Compound  System  Functional  Ag–O_carboxyl bond distance [angstrom]  Shortest Ag–O(water) distance [angstrom]  Ag–H2O bond length (max) [angstrom]
aqueous [Ag(C₂H₃O₂)(H₂O)₂] complex  distorted T-shaped, singlet, ligand bound by 1 carboxyl O; ligand, in any protonation state: acetate  B3LYP-D4/C-PCM with no outer waters  2.184  2.263  2.598